Simulation summary

At the r2SCAN+rVV10 level, Ho₅NiSb₂ (Pnma) (remark: 4f levels left out) shows a density of states at the Fermi level with spin-orbit coupling of 0.56 per eV per atom.

At the DFT-r2SCAN level, B₂OsY (Pnma) shows a density of states at the Fermi level with spin-orbit coupling of 0.30 per eV per atom and a cohesion energy calculated with SO coupling of 6.68 eV atom⁻¹.

According to DFT-r2SCAN, Ba₂In₃Sn (Pmm2) has a density of states at the Fermi level with spin-orbit coupling of 0.39 per eV per atom.

At the r2SCAN+rVV10 level, IrMn₃Te₈ (R3̄m) shows a density of states at the Fermi level with spin-orbit coupling of 0.40 per eV per atom.

At the DFT-r2SCAN level, NiCu4Au (C2/m) shows a density of states at the Fermi level with spin-orbit coupling of 0.39 per eV per atom.

At the DFT-r2SCAN level, F₉LiPb₂Rb₃ (P3̄m1) shows a density of states at the Fermi level with spin-orbit coupling of 0.28 per eV per atom.

According to DFT-r2SCAN, PSc₈Se₃Te₄ (R3̄m) has a density of states at the Fermi level with spin-orbit coupling of 0.51 per eV per atom.

At the DFT-r2SCAN level, CoPtScSn (F4̄3m) shows a density of states at the Fermi level with spin-orbit coupling of 0.23 per eV per atom.

According to DFT-r2SCAN, Hf₂P₂Ti₃ (C2/m) has a density of states at the Fermi level with spin-orbit coupling of 0.66 per eV per atom and a cohesion energy calculated with SO coupling of 5.67 eV atom⁻¹.

At the DFT-r2SCAN level, CaN₂Re (P4/mmm) shows a density of states at the Fermi level with spin-orbit coupling of 0.26 per eV per atom.

At the DFT-r2SCAN level, Ge₄NbPt₃Y₂ (P4̄m2) shows a density of states at the Fermi level with spin-orbit coupling of 0.43 per eV per atom.

According to r2SCAN+rVV10, Bi₂Ca₂Zn (Ibam) has a density of states at the Fermi level with spin-orbit coupling of 0.10 per eV per atom.

According to DFT-r2SCAN, SrPdPtGa2 (P4/nmm) has a density of states at the Fermi level with spin-orbit coupling of 0.45 per eV per atom.

At the DFT-r2SCAN level, Cu₂La₃Pt₂Si₄ (Immm) shows a density of states at the Fermi level with spin-orbit coupling of 0.64 per eV per atom and a cohesion energy calculated with SO coupling of 5.25 eV atom⁻¹.

At the DFT-r2SCAN level, La2FeSn2 (C2/m) shows a density of states at the Fermi level with spin-orbit coupling of 0.47 per eV per atom.

According to DFT-r2SCAN, BaInPdSn₂ (I4mm) has a density of states at the Fermi level with spin-orbit coupling of 0.33 per eV per atom.

At the DFT-r2SCAN level, NiPd₃Sb₂ (Ibam) shows a density of states at the Fermi level with spin-orbit coupling of 0.67 per eV per atom.

According to DFT-r2SCAN, Al₅Ba₂SnSr₃ (P6̄m2) has a density of states at the Fermi level with spin-orbit coupling of 0.24 per eV per atom.

At the DFT-r2SCAN level, TaNbZn4 (F-43m) shows a density of states at the Fermi level with spin-orbit coupling of 0.38 per eV per atom and a cohesion energy calculated with SO coupling of 3.49 eV atom⁻¹.

At the DFT-r2SCAN level, Pd₅SbSi (P4/mmm) shows a density of states at the Fermi level with spin-orbit coupling of 0.35 per eV per atom.

At the DFT-r2SCAN level, Li₃PPt₂ (I4₁/amd) shows a density of states at the Fermi level with spin-orbit coupling of 0.23 per eV per atom and a cohesion energy calculated with SO coupling of 3.82 eV atom⁻¹.

At the DFT-r2SCAN level, Ge₃Hf₅ (P6₃/mcm) shows a density of states at the Fermi level with spin-orbit coupling of 0.39 per eV per atom.

According to DFT-r2SCAN, EuHg₂In (Fm3̄m) has a density of states at the Fermi level with spin-orbit coupling of 0.54 per eV per atom.

According to DFT-r2SCAN, CPSn₂Ti₄ (P3̄m1) has a density of states at the Fermi level with spin-orbit coupling of 0.53 per eV per atom.